DFT results

DFT (LDA) predicts that In$_{3}$AsO$_{4}$ in P6$_{3}$ (remark: doubtful: it includes the strain energy of another functional's geometry) has a ΔH$_{f}$ of -1.1 eV per atom.

DFT-HSE06 gives Ta6NiPt3 in Amm2 (+1.5% biaxial strain in the (100) plane) an average DOS within approximately ±0.2 eV of the Fermi level of 0.607 states/eV per atom, an E$_{strained}$ − E$_{unstrained}$ of 9.345 meV per atom and a direction-averaged in-plane stress σ$_{ip}$ (positive for tension) of 5.769 GPa.